{"compound": "TiPt2Ge3", "space_group": "#6", "system": "fixed HfPt2Ge3 cell", "method": "DFT-HSE06", "theoretical band gap [eV]": 0.00}
{"compound": "FeNi3B2", "space_group": "Fmm2", "method": "HISS", "remark": "not the ground state", "theoretical band gap [eV]": 0.00}